Computed values

At the optB88-vdW//rev-vdW-DF2 level, MoCp(CO)2 adsorbed on Mo(110) precovered with 11.4 O per nm² (1.75 nm² cell) (remark: the same calculation in rev-vdW-DF2 missed its lab check on clean surfaces; the layer has a lower arrangement that the search missed) shows a formation energy (reference phases: Mo(s), CH4(g), H2O(g), H2(g)) of 6.52 eV and a coverage-induced change in adsorption energy from the clean surface (positive if weaker) of 1.72 eV. According to r²SCAN, O-vacancy defect near the interface of an amorphous Al2O3 film on amorphous InGaZnO4 (5.1 Å into the amorphous Al2O3 from interface 2, at a site bonded to 3 Al, Fermi level at the VBM of amorphous InGaZnO4, against O2 molecules) (remark: one site in one model; not checked against measurements) has a defect formation energy E_f for q = +1 of 3.99 eV and a defect formation energy E_f for q = 0 of 6.28 eV.